Simulation summary

rhombohedral Mg₃CdSe₂Te₂ (R3m, no. 160)
functional: TASK
theoretical E_g: 2.71 eV